r2SCAN gives Ni6CoSb [P4/mmm] a calculated band gap of 0.0 eV.
SOGGA11 predicts that a neutral vacant Y site (Va_Y) (next to 2 Pt and 14 Zn) in Zn9Pt2Y3 [C2/m] (28-atom host supercell) has a density of states within about 0.4 eV of the Fermi level of 0.464 states/eV per atom.